La<sub>2</sub>FeZnO<sub>6</sub> [R-3, rhombohedral], under an applied pressure of 15 GPa by PBEsol → unit-cell edge length a 5.371 angstrom, unit cell dimension c 12.77 angstrom, mass per unit volume 7.734 g/cm3, average nearest-neighbor distance 1.959 angstrom, shortest La–X distance (X in the first shell) 2.388 angstrom, maximum first-shell La–neighbour separation r<sub>max</sub> 2.670 angstrom
MoB<sub>2</sub> (molybdenum diboride) [Pmmn, orthorhombic] by BEEF-vdW → formation energy from the elements -0.3 eV per atom [lab value: MoB2 (hexagonal, P6/mmm): formation enthalpy = -96.2 kJ/mol (298 K)]
In<sub>3</sub>PAsBi [Imm2, orthorhombic] by PBEsol (remark: without LO-TO splitting) → highest-frequency Γ mode without LO–TO splitting 277 cm⁻¹
MgCuO2 [Cmme] by r2SCAN (remark: without LO-TO splitting) → highest-frequency Γ mode without LO–TO splitting 545 cm⁻¹